{"compound": "HgAt2", "space_group": "P42/nmc, tetragonal", "method": "r2SCAN+D3(BJ)", "cell length a [angstrom]": 4.531, "c lattice constant [angstrom]": 12.79}
{"compound": "Ag2SnSiTe4", "space_group": "Fmm2, orthorhombic", "system": "Au_Sn defect, 1 out of 4", "method": "r2SCAN meta-GGA", "cell length a [angstrom]": 8.561, "lattice parameter b [angstrom]": 9.897, "c lattice constant [angstrom]": 12.03, "average bond length at the dopant site (4 nearest neighbors) [angstrom]": 2.904, "relative change in mean atomic volume [%]": -0.553}
{"compound": "Nb6WCN6", "space_group": "P3m1, trigonal", "system": "Ta_Nb defect (site 2 of 6), 16.7% Ta substitution", "method": "r2SCAN meta-GGA", "cell length a [angstrom]": 2.945, "c lattice constant [angstrom]": 20.13, "average bond length at the dopant site (6 nearest neighbors) [angstrom]": 2.223, "relative change in mean atomic volume [%]": -0.103}
{"compound": "In8Te3Se3S2", "space_group": "Pm, monoclinic", "method": "r2SCAN+D3(BJ)", "cell length a [angstrom]": 7.081, "lattice parameter b [angstrom]": 4.102, "c lattice constant [angstrom]": 17.32}
{"compound": "Sr2In3", "space_group": "C2/m, monoclinic", "system": "Cd_In defect (9-fold site), 1 out of 18", "method": "r2SCAN meta-GGA", "cell length a [angstrom]": 11.10, "lattice parameter b [angstrom]": 11.17, "c lattice constant [angstrom]": 5.235, "average bond length at the dopant site (9 nearest neighbors) [angstrom]": 3.354, "relative change in mean atomic volume [%]": -0.172}
{"compound": "Mg2Pt5Au", "space_group": "Pbam", "method": "r2SCAN meta-GGA", "cell length a [angstrom]": 5.591, "lattice parameter b [angstrom]": 11.19, "c lattice constant [angstrom]": 3.960}
{"compound": "SrY2F8", "space_group": "P4/mmm, tetragonal", "method": "DFT (PBEsol)", "cell length a [angstrom]": 5.356, "c lattice constant [angstrom]": 5.822}
{"compound": "TiAl3-type TaPd3", "system": "Re_Pd defect (site 2 of 2), 16.7% Re substitution", "method": "r2SCAN meta-GGA", "cell length a [angstrom]": 3.988, "c lattice constant [angstrom]": 7.700, "average bond length at the dopant site (12 nearest neighbors) [angstrom]": 2.786, "relative change in mean atomic volume [%]": 0.859}